Computed values

ZrN (Fm-3m), F migration by the interstitial mechanism, at the highest saddle for diffusion in three dimensions, F next to 2 Zr and 2 N
functional: r2SCAN
lower F vibrational frequency ħω normal to the jump path in a rigid host lattice: 62 meV
ħω of F (stiffer of two modes perpendicular to the path, fixed host): 83 meV

nickel monoaluminide (NiAl) (No. 221), fluorine trapped by the aluminum vacancy, 2-fold Al-coordinated F, one Ni atom transferred from the Ni to the Al sublattice
functional: r2SCAN
ħω_min of the three F normal modes (frozen host): 21 meV
intermediate ħω of the three localized F modes in a rigid host lattice: 30 meV
highest vibrational mode energy ħω of F (host atoms fixed): 34 meV

AlTiN2 (No. 141), interstitial F diffusion, at rest F takes a site of N and pushes that atom out, at the highest saddle for diffusion in three dimensions, F next to 1 Al and 1 Ti and 2 N
functional: r2SCAN
lower F vibrational frequency ħω normal to the jump path in a rigid host lattice: 72 meV
ħω of F (stiffer of two modes perpendicular to the path, fixed host): 98 meV

Ag (Fm-3m), interstitial F, most stable site, F next to 6 Ag
functional: r2SCAN
ħω_min of the three F normal modes (frozen host): 33 meV
intermediate ħω of the three localized F modes in a rigid host lattice: 33 meV
highest vibrational mode energy ħω of F (host atoms fixed): 33 meV

ruthenium aluminide (RuAl) (No. 221), fluorine trapped by the ruthenium vacancy, F adjacent to 2 Al and 2 Ru
functional: r2SCAN
ħω_min of the three F normal modes (frozen host): 22 meV
intermediate ħω of the three localized F modes in a rigid host lattice: 25 meV
highest vibrational mode energy ħω of F (host atoms fixed): 33 meV

Cu (Fm-3m), F migration by the interstitial mechanism, at the highest saddle for diffusion in three dimensions, F next to 4 Cu
functional: r2SCAN
lower F vibrational frequency ħω normal to the jump path in a rigid host lattice: 52 meV
ħω of F (stiffer of two modes perpendicular to the path, fixed host): 52 meV

scandium trialuminide (Al3Sc) (No. 221), interstitial F atom (F(i)), a further low-energy defect structure, 2 Al adjacent to the F atom, which lies 1.48 Å from the closest ideal Al site
functional: r2SCAN
ħω_min of the three F normal modes (frozen host): 21 meV
intermediate ħω of the three localized F modes in a rigid host lattice: 25 meV
highest vibrational mode energy ħω of F (host atoms fixed): 58 meV

TaN (P-62m), F trapped at a vacancy of N, F next to 5 Ta
functional: r2SCAN
ħω_min of the three F normal modes (frozen host): 25 meV
intermediate ħω of the three localized F modes in a rigid host lattice: 28 meV
highest vibrational mode energy ħω of F (host atoms fixed): 50 meV

purple plague (AuAl2) (No. 225), interstitial F diffusion, highest saddle point along the three-dimensional migration path, F with 3 Al in its first coordination shell
functional: r2SCAN
lower F vibrational frequency ħω normal to the jump path in a rigid host lattice: 25 meV
ħω of F (stiffer of two modes perpendicular to the path, fixed host): 39 meV

ditantalum nitride (Ta2N) (No. 162), interstitial F diffusion, at the energy maximum along the (001) in-plane migration path, 4 Ta and 2 N around F
functional: r2SCAN
lower F vibrational frequency ħω normal to the jump path in a rigid host lattice: 26 meV
ħω of F (stiffer of two modes perpendicular to the path, fixed host): 63 meV

AlSc (No. 221), fluorine trapped by the aluminum vacancy, F adjacent to 1 Al and 4 Sc
functional: r2SCAN
ħω_min of the three F normal modes (frozen host): 32 meV
intermediate ħω of the three localized F modes in a rigid host lattice: 32 meV
highest vibrational mode energy ħω of F (host atoms fixed): 32 meV

Ni3Al (Pm-3m), F migration by the interstitial mechanism, at the highest saddle for diffusion in three dimensions, F next to 2 Al and 4 Ni
functional: r2SCAN
remark: run without spin, though r2SCAN would give the crystal moments
lower F vibrational frequency ħω normal to the jump path in a rigid host lattice: 37 meV
ħω of F (stiffer of two modes perpendicular to the path, fixed host): 37 meV

titanium disilicide (TiSi2) (No. 63), interstitial F diffusion, highest-energy TS for 3D migration, F coordination: 2 Si + 2 Ti
functional: r2SCAN
lower F vibrational frequency ħω normal to the jump path in a rigid host lattice: 41 meV
ħω of F (stiffer of two modes perpendicular to the path, fixed host): 52 meV

titanium nitride (TiN) (No. 225), interstitial F atom (F(i)), energetically preferred site, F with 4 Ti and 4 N neighbors
functional: r2SCAN
ħω_min of the three F normal modes (frozen host): 70 meV
intermediate ħω of the three localized F modes in a rigid host lattice: 70 meV
highest vibrational mode energy ħω of F (host atoms fixed): 70 meV

rhodium (Rh) (No. 225), interstitial F diffusion, highest saddle point along the three-dimensional migration path, F with 6 Rh in its first coordination shell
functional: r2SCAN
lower F vibrational frequency ħω normal to the jump path in a rigid host lattice: 33 meV
ħω of F (stiffer of two modes perpendicular to the path, fixed host): 34 meV

AlOs (No. 221), fluorine trapped by the aluminum vacancy, 2-fold Al-coordinated F, one Os atom transferred from the Os to the Al sublattice
functional: r2SCAN
ħω_min of the three F normal modes (frozen host): 9 meV
intermediate ħω of the three localized F modes in a rigid host lattice: 26 meV
highest vibrational mode energy ħω of F (host atoms fixed): 39 meV

tungsten (W) (No. 229), interstitial F diffusion, highest saddle point along the three-dimensional migration path, F with 5 W in its first coordination shell
functional: r2SCAN
lower F vibrational frequency ħω normal to the jump path in a rigid host lattice: 59 meV
ħω of F (stiffer of two modes perpendicular to the path, fixed host): 87 meV

Pt (Fm-3m), interstitial F, most stable site, F next to 4 Pt
functional: r2SCAN
remark: run without spin, though r2SCAN would give the crystal moments
ħω_min of the three F normal modes (frozen host): 41 meV
intermediate ħω of the three localized F modes in a rigid host lattice: 41 meV
highest vibrational mode energy ħω of F (host atoms fixed): 41 meV

palladium silicide (Pd2Si) (No. 189), fluorine trapped by the silicon vacancy, the lowest of the inequivalent Si sites, F next to 1 Si, host Si displaced off the lattice sites
functional: r2SCAN
ħω_min of the three F normal modes (frozen host): 23 meV
intermediate ħω of the three localized F modes in a rigid host lattice: 23 meV
highest vibrational mode energy ħω of F (host atoms fixed): 49 meV

nickel monosilicide (NiSi) (No. 62), fluorine trapped by the silicon vacancy, fluorine with 3 Ni in its first coordination shell
functional: r2SCAN
ħω_min of the three F normal modes (frozen host): 26 meV
intermediate ħω of the three localized F modes in a rigid host lattice: 28 meV
highest vibrational mode energy ħω of F (host atoms fixed): 37 meV

trimolybdenum silicide (Mo3Si) (No. 223), interstitial F diffusion, highest-energy TS for 3D migration, F coordination: 3 Mo + 2 Si
functional: r2SCAN
lower F vibrational frequency ħω normal to the jump path in a rigid host lattice: 62 meV
ħω of F (stiffer of two modes perpendicular to the path, fixed host): 62 meV

cobalt aluminide (CoAl) (No. 221), fluorine trapped by the cobalt vacancy, F adjacent to 1 Co and 4 Al
functional: r2SCAN
remark: run without spin, though r2SCAN would give the crystal moments
ħω_min of the three F normal modes (frozen host): 16 meV
intermediate ħω of the three localized F modes in a rigid host lattice: 16 meV
highest vibrational mode energy ħω of F (host atoms fixed): 37 meV